Computed values

r²SCAN on r²SCAN+rVV10 geometries predicts that a surface Cu atom (bonded to 9 Cu, and to C of the adsorbate; 0.1 Å above the adsorbate-free surface's top heavy atom; Cu-Cu 2.50 to 2.59 Å, Cu-adsorbate C 2.40 Å; one of 2 alike) beside reacted Cr(CO)6 (split into C5CrO5 (on Cu) and CO (on Cu)) on clean (111) surface of copper (surface concentration Γ = 1.14 nm⁻²) (remark: other products may be lower) has a ground-state partial charge on Cu from Bader analysis of 0.08 e, a Bader charge on Cu in the core-hole state, including the charge of the hole of 0.57 e and a range (max − min) of Cu 2p3/2 shifts over like atoms in the initial-state approximation of 0.10 eV.